DFT results

[PET-MAD (a learned potential)] O migration along the Si⁰–Si²⁺–O path at the Si(001)/SiO2 interface (model B, entry 31, Si–Si distance 2.34 Å, Si–O–Si angle 143°): energy change in the hop = 5.34 eV, migration barrier = 5.65 eV